| Crystal | Symmetry | Case | Method | Remark | Result |
|---|---|---|---|---|---|
| PdSe₆Cl₂ | P2₁/c, no. 14 | Cl_Pd (q = 0), 36 atoms per supercell | r2SCAN+rVV10 | - | total magnetization of the cell 1 μ_B; maximum site-projected spin moment 0.166 μ_B |
| Cu3ZnSn2O6 | P4mm | - | rev-vdW-DF2 | - | mean atomic volume 14.6 Å³ per atom |
| Zr2PtPdGa2 | P-6m2 | - | HISS | - | D(E) averaged from about 0.4 eV below to about 0.4 eV above E_F 0.502 states/eV per atom |
| Sb6STe8 | Cm | sheet, 1 layer | PET-OMAD-S+D3(BJ) (machine-learned potential) | - | cleaving energy 0.76 J m-2 |
| Al₄CuPtCaSr | Pm, no. 6 | - | PET-OMat-S (machine-learned potential) | - | mixing energy relative to Sr₂PtCuAl₄ and Ca₂PtCuAl₄ in the Amm2 structure 6.001 meV atom⁻¹ |
| Cs2NaLiTeSe | I212121 | - | DFT (LDA) | - | formation enthalpy -1.12 eV/atom |
| Y3Ir2In4 | P-6 | - | vdW-DF-cx | - | D(E) averaged from about 0.4 eV below to about 0.4 eV above E_F 0.576 states/eV per atom |
| Sn₂Hg₂Cu₄Te₇I | Cm, no. 8 | dopants on mutually distant sites | DFT-HSE06 | - | calculated gap between the highest occupied and lowest unoccupied levels 0.067 eV |
| M-type GdTaO4 | C2/c | (010) surface, 16.5 Å film | DFT-r2SCAN | - | calculated E_g 3.89 eV |
| MoTiW₂Te₈ | Pmm2, no. 25 | Cuᵢ (q = 0), 24 atoms per supercell | r2SCAN+rVV10 | - | maximum atomic displacement in the host lattice 0.228 angstrom |
| ordered Cd₀.₆Zn₀.₄Te₀.₈Se₀.₂ | Cm, no. 8 | - | DFT-HSE06 | - | bulk modulus K 44 GPa |
| V6BC3 | C2/m | - | DFT-HSE06 | doubtful: it includes the strain energy of another functional's geometry | formation enthalpy -0.58 eV/atom |
| Ga₄SrO₇ | Pmn2₁, no. 31 | V_O (q = 0) (site 4 of 4), 48-atom cell, μ_i = μ_i(pure element) | DFT-PBEsol | - | defect formation energy 4.23 eV |
| KMnCl3 | P21/m | (010) surface, 7.8 Å film | EV93 | not the ground state | ionization energy 5.48 eV |
| InAu₂Hf₂ | P4₂/mnm, no. 136 | (100) face, 11.2 Å thick layer | DFT-PBEsol | - | work function φ 4.24 eV |
| ordered ZnS₀.₂Te₀.₈ | Imm2, no. 44 | (100) face, 4.2 Å thick layer | DFT-HSE06 | - | average nearest-neighbor distance ⟨d_NN⟩ 2.458 angstrom; slab thickness between the outermost nuclei 3.041 angstrom; shortest nearest-neighbor distance 2.261 angstrom |
| Ni₅Fe | Cmmm, no. 65 | - | HSEsol | - | D(E) averaged from about 0.2 eV below to about 0.2 eV above E_F 0.276 states/eV per atom; spin polarization near the Fermi level -29.49 %; maximum site-projected spin moment 3.437 μ_B |
| AuBaO₂ | C2/m, no. 12 | - | SevenNet-0 (machine-learned potential) | - | formation enthalpy -1.50 eV/atom |
| Cu₈Ag | R-3, no. 148 | - | DFT-HSE06 | doubtful: it includes the strain energy of another functional's geometry | formation enthalpy 0.05 eV/atom |
| ordered Cu₂ZnGeS₂Te₀.₅Se₁.₅ | P1, no. 1 | - | DFT-PBEsol | - | mixing energy relative to Cu₂ZnGeS₂Te₂ and Cu₂ZnGeS₂Se₂ in the C2 structure 6.101 meV atom⁻¹ |
| Hf3NbC2Si2 | P3m1 | neutral Hf-on-Nb antisite, 32-atom cell | DFT-HSE06 | - | D(E) averaged from about 0.4 eV below to about 0.4 eV above E_F 0.321 states/eV per atom |
| Fe₄Mo | I4/mmm, no. 139 | (101) face, 8.4 Å thick layer | DFT-PBEsol | - | magnetic moment per atom 1.83 μB/atom |
| WGaInO₆ | P-42₁m, no. 113 | (100) face, 7.0 Å thick layer | DFT-r2SCAN | doubtful: the cells may differ in a second way, such as a distortion that only some of them made, so their differences needn't come from the stated change | electron affinity (EA) 5.14 eV |
| Ge7Si5 | Pm | - | DFT-HSE06 | - | calculated maximum gap around the Fermi energy 1.039 eV; calculated gap between the highest occupied and lowest unoccupied levels 1.039 eV |
| In₆N₃PAs₂ | P31m, no. 157 | (10-10) face, 5.8 Å thick layer | N12 | - | electron affinity (EA) 4.28 eV |
| Co3Pd | I4/mmm | - | HISS | - | magnetic moment per atom 1.49 μB/atom |
| ordered BeMg₂.₅Zn₀.₅S₄ | C2, no. 5 | - | DFT-HSE06 | - | mixing energy relative to BeZn₃S₄ and BeMg₃S₄ in the I-42m structure 1.271 meV atom⁻¹ |
| VCrFeSi | F-43m | (110) surface, 4.0 Å film | rMS-RPBEl | doubtful | D(E) averaged from about 0.2 eV below to about 0.2 eV above E_F 0.485 states/eV per atom; spin polarization near the Fermi level -22.63 %; maximum site-projected spin moment 2.741 μ_B |
| delta-Cr | - | Ru_Cr (12-fold site), sublattice concentration 1/32 | mBEEF | - | D(E) averaged from about 0.4 eV below to about 0.4 eV above E_F 0.758 states/eV per atom |
| MoNb₂TaSe₈ | Pmm2, no. 25 | Mo_Se (q = 0) (site 4 of 4), 24-atom cell, μ_i = μ_i(pure element) | DFT-HSE06 | doubtful: it includes the strain energy of another functional's geometry | defect formation energy 4.13 eV |
| Ba4Bi2O | P21/m | - | HISS | - | calculated maximum gap around the Fermi energy 1.174 eV; calculated gap between the highest occupied and lowest unoccupied levels 1.174 eV |
| D024 Pt₃Ti | P6₃/mmc, no. 194 | (0001) face, 6.7 Å thick layer | HSEsol | - | calculated E_g 0.00 eV |